Simulation summary

HSE predicts that interstitial C in wurtzite AlN [P63mc] (charge +2) (remark: from a small supercell, whose images affect the defect strongly; rough, as a distortion around the defect is nearly unstable) has a radial force constant of the shortest C–N pair of 111.1 eV/Å², a radial force constant of the shortest C–Al pair of 14.9 eV/Å² and a bond-stretching force constant between carbon and each of its 2nd to 3rd closest aluminum atoms of 2.7 eV/Å².